Calculated properties

[DFT-HSE06] MgCdVO₄ (Cm, no. 8): ΔEf = -2.12 eV atom⁻¹
[PET-OMAD-S (machine-learned potential)] ordered Zr₀.₅Ti₁.₅Ge (I4mm, no. 107): ΔEf = -0.73 eV atom⁻¹
[DFT-PBEsol] In₂SbTe (P4/mmm, no. 123): ΔEf = -0.16 eV atom⁻¹
[SCAN+rVV10] ScSiTe₃ (P-31m, no. 162): ΔEf = -0.74 eV atom⁻¹
[DFT-r2SCAN] Mg₂Sc₆NO (Fm-3m, no. 225): ΔEf = -1.15 eV atom⁻¹
[DFT-PBEsol] Cu₂HgGeS₂Te₂ (Fmm2, no. 42): ΔEf = -0.17 eV atom⁻¹
[RPA@r²SCAN] GeSiC (Cm, no. 8): ΔEf = 0.36 eV atom⁻¹
[DFT-r2SCAN] TiNi₂As₂ (P-3m1, no. 164): ΔEf = -0.55 eV atom⁻¹
[DFT-PBEsol] InGa₄Al₂As₇ (R3m, no. 160): ΔEf = -0.32 eV atom⁻¹
[vdW-DF3-opt1] BaWS4 (I41/a): ΔEf = -1.17 eV atom⁻¹
[DFT-r2SCAN] AgCu₂VSe₄ (P-42m, no. 111): ΔEf = -0.52 eV atom⁻¹
[MACE-MPA-0 (machine-learned potential)] CaLaAuIn (F-43m, no. 216): ΔEf = -0.64 eV atom⁻¹
[DFT-r2SCAN] HfPtSi (Pnma): ΔEf = -1.17 eV atom⁻¹
[MACE-MPA-0 (machine-learned potential)] Zn6S3Se2Te (P3m1): ΔEf = -0.69 eV atom⁻¹
[optB86b-vdW] BaNi₂Ga₂ (C2/m, no. 12): ΔEf = -0.38 eV atom⁻¹
[DFT-r2SCAN] Ca₂PdO₄ (Cmmm, no. 65): ΔEf = -2.17 eV atom⁻¹